Computed values

Calculations on the complex formed by Ga on the Mg site and Sc on the Mg site (Ga$_\text{Mg}$–Sc$_\text{Mg}$) in rock salt magnesium oxide (charge +1, spin 1/2, about C2v symmetry, nucleus: Mg with 6 O at 2.08 to 2.11 Å, 4.13 Å from the atom with the most spin, mean of 2 alike) with PBEsol on HSE06 geometries (remark: this charge is never the stable one; the isotropic part lacks core polarization) yield an isotropic ²⁵Mg hyperfine coupling a of -6.29 MHz and an axial ²⁵Mg hyperfine coupling b (A∥ = a + 2b) of -0.23 MHz.